ZrHf3O8 (space group Immm), on the lattice of ZrTi3O8; LAK; electron effective mass m* 0.74 m₀
Sc2HfO5 (space group Cmc21), -2.4% uniaxial strain along [100]; DFT (PBEsol) (remark: doubtful); electron effective mass m* 1.76 m₀
MoSSe, two-dimensional crystal; DFT (PBEsol) (remark: doubtful); electron effective mass m* 0.52 m₀
Ba2HgB2O6 (space group R-3m); DFT (r2SCAN); electron effective mass m* 0.41 m₀
CsLiSnN2 (space group P-4m2); DFT (PBE); electron effective mass m* 0.22 m₀
CdZn4Te5 (space group I-4m2), +1% uniaxial strain along [001], other dimensions held; DFT-LDA; electron effective mass m* 0.08 m₀
cubic K2SnBr6 (space group Fm-3m), +1.6% biaxial strain in the (001) plane; DFT (PBEsol); electron effective mass m* 0.29 m₀
Ga2SeS (space group P6_3mc), -1.5% biaxial (0001) strain at constant perpendicular cell length; r2SCAN+D4; electron effective mass m* 0.50 m₀
HgCd4S5 (space group R3m); DFT (PBEsol); electron effective mass m* 0.07 m₀
HfSnSeS3, two-dimensional crystal, uniaxially strained in-plane by +1.6%, normal to a shortest lattice vector; DFT (PBE) (remark: doubtful: the gap is so narrow that the bands may be inverted); electron effective mass m* 0.37 m₀
Mg3ZnO4 (space group R-3m), -3% biaxial (0001) strain at constant perpendicular cell length; DFT (PBE); electron effective mass m* 0.36 m₀
Ba3SnTi2O9 (space group Amm2); TPSS; electron effective mass m* 1.07 m₀